r2SCAN run on orthorhombic Ge₂Si (space group C222₁, no. 20) finished: Si–neighbour distance averaged over the 4 closest atoms = 2.435 Å
MACE-MPA-0 (machine-learned potential) run on tetragonal Ba₂Ca₇Mg₂Sr (space group I4mm, no. 107) finished: K0 = 16 GPa
optB88-vdW run on orthorhombic CuRh₂W (space group Pmmm, no. 47) finished: ΔHf = -0.1 eV atom⁻¹
r2SCAN run on monoclinic I₄KRb₂Tl (space group P2/m, no. 10), -1.2% uniaxial strain along [100] finished: calculated Eg^dir = 3.933 eV
PET-OMat-S (machine-learned potential) run on AuCuIn2O4 (space group P-6m2), at 4 GPa (remark: without LO-TO splitting) finished: highest-frequency Γ mode without LO–TO splitting = 688 cm^-1
HSE06 run on WPt (space group P-1) finished: average DOS within approximately ±0.4 eV of the Fermi level = 0.442 states/eV per atom
PBEsol run on hexagonal FeInO₃ (space group P6₃/mmc, no. 194), at 12 GPa (remark: not the ground state) finished: magnetic moment = 0.5 μB per atom
EAM (force field) run on TiCu3 (space group Pmmn), -2% uniaxial strain along [010] finished: average volume per atom = 13 A^3/atom
PET-MAD-S 1.6 (machine-learned potential) run on orthorhombic BaCuScSe₃ (space group Cmcm, no. 63) (remark: without LO-TO splitting) finished: highest-frequency Γ mode without LO–TO splitting = 256 cm^-1
PBEsol run on tetragonal AlFeLa₂O₆ (space group I4/m, no. 87), +3% biaxial strain in the (001) plane (remark: not the ground state) finished: softest optical mode frequency at q = 0 (negative if unstable) = -104.8 cm^-1
r2SCAN run on tetragonal NbO₁₀P₂Sb (space group P4mm, no. 99) finished: effective mass of electrons = 0.37 mₑ
PBEsol run on hexagonal Cu₂LaNi₃ (space group P6/mmm, no. 191), -2.4% biaxial strain in the (0001) plane finished: average DOS within approximately ±0.2 eV of the Fermi level = 0.580 states/eV per atom, energy relative to the unstrained structure = 14.73 meV atom⁻¹, mean in-plane normal stress in the tension-positive convention = -7.182 GPa